First-principles data

Within r2SCAN, As1 N2 Nb1 Ta2 [No. 38] is found to have a lowest zone-centre optic mode frequency (negative when imaginary) of 155.7 cm^-1.
Within r2SCAN, Cs2SnCl2I2 [I4/mmm] is found to have a lowest zone-centre optic mode frequency (negative when imaginary) of -67.33 cm^-1.
Within PET-OMAD-S (machine-learned potential), cubic perovskite BaMoO3 [Pm-3m] (-3% uniaxial strain along [111]) is found to have a lowest zone-centre optic mode frequency (negative when imaginary) of 130.7 cm^-1.
sulfur dioxide [No. 135] was studied in rVV10, where its lowest zone-centre optic mode frequency (negative when imaginary) equals -129.6 cm^-1.
SC16 gallium arsenide (+3% uniaxial strain along [001]) was studied in PBEsol, where its lowest zone-centre optic mode frequency (negative when imaginary) equals 60.37 cm^-1.
Ge8 Si1 Sn3 [No. 156] was studied in GFN1-xTB (tight binding), where its lowest zone-centre optic mode frequency (negative when imaginary) equals 24.08 cm^-1.
Within r2SCAN, Ca1 Hg1 I2 [No. 166] (+4.5% biaxial strain in the (11-20) plane) is found to have a lowest zone-centre optic mode frequency (negative when imaginary) of 10.38 cm^-1, a relative permittivity εr (electronic contribution, averaged over directions) of 3.315 and an orientationally averaged refractive index in the long-wavelength limit of 1.821.
chromium hexafluoride [No. 148] was studied in r2SCAN+rVV10, where its lowest zone-centre optic mode frequency (negative when imaginary) equals 104.5 cm^-1.
As4 Ga5 N1 [No. 44] was studied in PET-OMat-S (machine-learned potential), where its lowest zone-centre optic mode frequency (negative when imaginary) equals 60.27 cm^-1.
Within HISS, Pd7 V1 [No. 225] is found to have a lowest zone-centre optic mode frequency (negative when imaginary) of 95.06 cm^-1.
Cu5 Ni1 [No. 123] was studied in SevenNet-0 (machine-learned potential), where its lowest zone-centre optic mode frequency (negative when imaginary) equals 76.27 cm^-1.
In1 N1 Zr3 [No. 221] was studied in PBEsol, where its lowest zone-centre optic mode frequency (negative when imaginary) equals 137.9 cm^-1.
LaCuO2 [P63/mmc] was studied in WC, where its lowest zone-centre optic mode frequency (negative when imaginary) equals 31.47 cm^-1.
Cd3 Pb1 S4 [No. 8] was studied in PBEsol, where its lowest zone-centre optic mode frequency (negative when imaginary) equals 32.79 cm^-1.
GaAl3N2Bi2 [Cmm2] was studied in PBEsol, where its lowest zone-centre optic mode frequency (negative when imaginary) equals -94.13 cm^-1.
Cl2 Nb1 Se2 [No. 12] was studied in HSE06+D3, where its lowest zone-centre optic mode frequency (negative when imaginary) equals 70.20 cm^-1.